DFT results

HSE06 hybrid DFT gives AlRhRuTa (I4̄m2) a formation energy of -0.94 eV per atom.
Stillinger-Weber (force field) gives ordered Cd₀.₂₅Hg₀.₂₅Zn₀.₅Se (P4̄2m) an atomic volume of 25.2 Å³ per atom.